Calculations on BeHgZn3S3Te2 (Cm) with HSE06 yield a mean distance d_avg of the 4 nearest atoms from the Be site of 2.346 Å. With rVV10, we obtain for VWS3Te (P3m1) a mass density of 6.295 g cm⁻³, an average distance from each atom to its closest neighbor of 2.466 Å, a unit cell dimension a of 3.305 Å, a lattice constant c of 12.79 Å and a mean distance d_avg of the 6 nearest atoms from the W site of 2.462 Å. With r2SCAN, we obtain for LiNa2BrI2 (Cmcm) a CBM effective mass of 0.31 m_0. With HSE06, we obtain for Ag3RuY4 (P4/mmm) an average volume per atom of 23.0 Å³/atom. With PET-MAD-S 1.6 (machine-learned potential), we obtain for AuCs2Br (R3m) (remark: without LO-TO splitting) a highest optical phonon frequency at Γ of 78 1/cm. With GW (G0W0@r2SCAN), we obtain for Ga2AlP3 (C222) a calculated VBM–CBM gap of 2.30 eV. Calculations on SrGeBr6 (Fm-3m) with BEEF-vdW yield an average volume per atom of 44.1 Å³/atom. With r2SCAN+D3(BJ), we obtain for BiYO2I2 (P4mm) a formation enthalpy of -2.18 eV per atom. Calculations on Sn2SrCs2Se2S2 (C2/m) with PBEsol (remark: doubtful: the cell and its end members may not have kept one structure) yield a mixing energy relative to Cs2SrSn2Se4 and Cs2SrSn2S4 in the C2/m structure of -0.356 meV per atom. Calculations on AlZn2Y4In (R-3m) with PET-OMAD-S (machine-learned potential) yield a C44 of 25.15 GPa, a Voigt-Reuss-Hill Poisson ratio ν_VRH of 0.293, a polycrystalline P-wave velocity of 4.185 km s⁻¹, a vt (polycrystal) of 2.264 km s⁻¹ and a Debye temperature derived from elastic moduli of 264.2 K. Calculations on SnLa2Te (R-3m) with PET-OMat-S (machine-learned potential) yield a B0 of 45 GPa. With PET-OMat-S (machine-learned potential), we obtain for TaW2TiSi4 (Pmm2) a Voigt–Reuss–Hill shear modulus of 61.75 GPa, a polycrystalline Young's modulus (Hill) of 166.1 GPa, a Voigt-Reuss-Hill Poisson ratio ν_VRH of 0.345, a polycrystalline P-wave velocity of 5.206 km s⁻¹, a vt (polycrystal) of 2.531 km s⁻¹ and a Debye temperature derived from elastic moduli of 341.3 K. With r2SCAN, we obtain for Al2GaIn2P5 (R3m) a CBM effective mass of 0.16 m_0. Calculations on Sn2Ge2RuP4 (P1) with SG4 yield a formation enthalpy of -0.19 eV per atom. Calculations on dipotassium diselenide (Immm) with PBEsol yield an average volume per atom of 35.2 Å³/atom. Calculations on Pd3TaSi2 (P4/mmm) with HSE06 yield a calculated VBM–CBM gap of 0.00 eV.